one N2 molecule on free-standing monolayer h-BN with a divacancy by rev-vdW-DF2 on r2SCAN+rVV10 geometries (remark: r2SCAN+rVV10 missed its lab check on the few such cases measured; bonds of the sheet break open; one such state, which may not be the lowest) → energy of the chemisorbed state relative to the free gas molecule -4.95 eV